First-principles data

CuCoPd<sub>2</sub>O<sub>4</sub> in P2/m, no. 10
functional: AM05
average DOS within approximately ±0.4 eV of the Fermi level: 0.717 states/eV per atom

Fe8Pt3Ni in Pmmm
functional: r2SCAN+rVV10
average DOS within approximately ±0.4 eV of the Fermi level: 0.648 states/eV per atom
spin polarization near E<sub>F</sub>: -64.00 %
largest atomic spin magnetic moment: 3.181 Bohr magnetons

Ca2RuH6 in Fm-3m
functional: DFT (LDA)
polycrystalline longitudinal sound velocity: 6.001 km/s
shear sound speed (polycrystalline): 3.610 km/s
Debye temperature (elastic): 557.3 K

Nb<sub>2</sub>TaN<sub>3</sub> in Imm2, no. 44, neutral nitrogen monovacancy (V<sub>N</sub>) (site 2 of 4), relative to the pure elements, supercell of 24 atoms
functional: DFT (r2SCAN)
formation energy E<sub>f</sub>: 5.07 eV

PtMg<sub>2</sub>Sr in Cmcm, no. 63
functional: hybrid DFT (HSE06)
average DOS within approximately ±0.2 eV of the Fermi level: 0.474 states/eV per atom

VWAs8 in C2
functional: DFT (PBEsol)
average DOS within approximately ±0.4 eV of the Fermi level: 0.330 states/eV per atom
alloy formation enthalpy from the C2/c parent compounds WAs<sub>4</sub> and VAs<sub>4</sub>: -5.308 meV atom⁻¹

lead dioxide (PbO<sub>2</sub>) in Pnma, no. 62, (001) surface, film thickness 14.1 Å
functional: AM05
remark: doubtful: the cells may differ in a second way, such as a distortion that only some of them made, so their differences needn't come from the stated change
IP: 7.66 eV

Sr<sub>2</sub>BaS<sub>3</sub> in C2/c, no. 15
functional: hybrid DFT (HSE06)
bulk modulus B: 48 GPa

MoNi2Al in P4/mmm
functional: WC
average DOS within approximately ±0.2 eV of the Fermi level: 0.812 states/eV per atom
average Fermi velocity: 3.818 10⁵ m/s

Ta2SnO6 in C2/m, (010) surface, 7.7 Å film
functional: HISS
remark: doubtful: it includes the strain energy of another functional's geometry
γ<sub>surf</sub>: 0.59 J m-2

BaO<sub>6</sub>Br<sub>2</sub> in C2/c, no. 15
functional: DD-RSH-CAM
calculated largest E<sub>g</sub> near the Fermi energy: 8.681 eV
calculated E<sub>LUMO</sub> − E<sub>HOMO</sub>: 8.681 eV

ThSi2 in P6/mmm, neutral Th vacancy, 24-atom cell
functional: DFT (PBEsol)
remark: doubtful
average DOS within approximately ±0.4 eV of the Fermi level: 0.629 states/eV per atom

SnMgCs<sub>2</sub>Te<sub>4</sub> in I-42m, no. 121, (100) surface, film thickness 13.6 Å
functional: PET-MAD-S 1.6+D3(BJ) (machine-learned potential)
γ<sub>surf</sub>: 0.28 J m-2

AlGa<sub>2</sub>PAs<sub>2</sub> in Imm2, no. 44, (010) surface, film thickness 17.8 Å
functional: hybrid DFT (HSE06)
calculated band gap E<sub>g</sub>: 1.58 eV

InHg<sub>2</sub>AgS<sub>4</sub> in Cm, no. 8
functional: hybrid DFT (HSE06)
conduction-band effective mass: 0.10 m0

RhMnTiGe, thin film exposing the (110) face, ~13 Å thick, outermost Ge replaced by Pb
functional: DFT (PBEsol)
average DOS within approximately ±0.2 eV of the Fermi level: 0.597 states/eV per atom
spin polarization near E<sub>F</sub>: -36.11 %
largest atomic spin magnetic moment: 2.602 Bohr magnetons

VMnTlCl<sub>6</sub> in P312, no. 149, neutral copper interstitial defect (Cu<sub>i</sub>), simulation box of 27 atoms
functional: DFT (PBEsol)
average DOS within approximately ±0.4 eV of the Fermi level: 0.417 states/eV per atom
spin polarization near E<sub>F</sub>: 99.81 %
net spin magnetisation per cell: 22 Bohr magnetons
largest atomic spin magnetic moment: 4.381 Bohr magnetons

ST12 germanium, (100) surface, H-terminated 5.9 Å slab
functional: LAK
remark: doubtful: it includes the strain energy of another functional's geometry
surface energy referenced to the bulk and molecular H<sub>2</sub>: 0.212 J m-2

GaTi<sub>3</sub>C in R-3m, no. 166, substitutional germanium on the gallium site (Ge<sub>Ga</sub>), 1-in-7 replacement
functional: DFT (PBEsol)
average DOS within approximately ±0.4 eV of the Fermi level: 0.685 states/eV per atom

PtIr<sub>5</sub> in Cmmm, no. 65, (100) surface, film thickness 3.8 Å
functional: vdW-DF-cx
average DOS within approximately ±0.2 eV of the Fermi level: 1.830 states/eV per atom

Ti<sub>2</sub>HfSe<sub>6</sub> in P-31m, no. 162
functional: rVV10
E<sub>form</sub>: -1.14 eV/atom

Mo<sub>2</sub>V, thin film exposing the (010) face, approximately 11 Å thick, {110} in cubic notation, with chromium replacing the outermost vanadium
functional: DFT (r2SCAN)
average DOS within approximately ±0.2 eV of the Fermi level: 0.767 states/eV per atom

SnCuAu<sub>4</sub>Mg<sub>2</sub> in R-3m, no. 166, (10-10) surface, film thickness 6.6 Å
functional: vdW-DF2
WF: 4.54 eV

Al<sub>5</sub>Mo in P6<sub>3</sub>22, no. 182, substitutional zirconium on the molybdenum site (Zr<sub>Mo</sub>), 1-in-8 replacement
functional: hybrid DFT (HSE06)
remark: doubtful
energy of substitution: 0.34 eV